DFT results

## a Si dangling bond (backed by three Si) near the interface of HfSiO4 on Si(001), 0.6 Å into the Si from interface 1, the upper (001) face of Si against HfSiO4, total charge 0, reaction: Si-H + HF → Si-F + H2
r2SCAN+rVV10 results
remark: one path at one site in one model; not checked against measurements
energy of the initial state relative to the neutral passivated site alone and HF in the gas: -0.58 eV
energy of the transition state relative to the neutral passivated site alone and HF in the gas: 0.71 eV
energy of the final state relative to the neutral passivated site alone and HF in the gas: -0.84 eV
reaction energy from separated reactants to separated products: -0.88 eV